First-principles data

| formula | system | theory | result |
|---|---|---|---|
| zinc-blende phase of AlN in which beryllium substitutes for 8.33% of the cations and oxygen for 8.33% of the anions | fully relaxed, single Al44Be4N44O4 SQS | r2SCAN+rVV10 | effective coordination number of O 3.1; mean bond length of O 1.830 Å |
| Y/F co-doped Hf0.5Zr0.5O2 (antipolar o-phase, Pbca, 6.25% Y on cation sites, 3.12% F on anion sites) | fully relaxed, single Hf15Zr15Y2O62F2 SQS | r2SCAN+rVV10 | effective coordination number of O 3.4; mean bond length of O 2.144 Å; effective coordination number of F 3.0; mean bond length of F 2.216 Å |